First-principles data

formula & space group & case & method & remark & Fermi level above the bulk VBM at which the defect at the core changes between charge states +1 and 0 [eV] & ε(0/-1) − E_VBM in the bulk [eV] & ε(-1/-2) − E_VBM in the bulk [eV] \\
\hline
SiC & F-43m & Be on Si's site at the Si core of the 90° Shockley partial, Burgers vector 1/6⟨112⟩, line along ⟨110⟩, glide plane (111), core structure: glide set, with the double-period reconstruction, one defect per 12.3 Å of line & r2SCAN meta-GGA & not checked against measurements & 0.62 & 0.18 & 0.92 \\